Computed values

rock-salt InN (Fm-3m) by r²SCAN → density 8.48 g/cm³, energy above competing phases 171 meV/atom [measured: InN (wurtzite, P63mc): density 6.88 g/cm³ (300 K)]
monoclinic NaCu₆As₃ (Cm) by r²SCAN → density 6.10 g/cm³, energy above competing phases 24 meV/atom, cohesive energy 3.42 eV/atom, states at Fermi level 0.31 per eV per atom